Computed values

Crystal & Symmetry & Case & Theory & Remark & Maximum zone-center phonon frequency (no LO-TO splitting) [1/cm] \\
\hline
Mg2PbSnTe4 & P2/m & - & PET-OMat-S (machine-learned potential) & without LO-TO splitting & 187 \\
VMnLi4As3O12 & P1, #1 & - & SOGGA & without LO-TO splitting & 874 \\
Co2UGe2 & I4/mmm, #139 & +0.8% biaxial strain in the (001) plane & DFT-PBEsol & without LO-TO splitting & 303 \\
PdMn4Sc5 & P4/mmm, #123 & - & MACE-MPA-0 (machine-learned potential) & without LO-TO splitting & 193 \\
CoFe2B2 & P4/mbm, #127 & - & DFT-PBEsol & without LO-TO splitting & 712 \\
Pt6SiSb & P4/mmm & - & MACE-MPA-0 (machine-learned potential) & without LO-TO splitting & 187 \\
Fe7Ni & Pmmm & - & MACE-MPA-0 (machine-learned potential) & without LO-TO splitting & 260 \\
ordered LaNiSn0.5Si0.5C & P4mm, #99 & - & DFT-PBEsol & without LO-TO splitting & 789 \\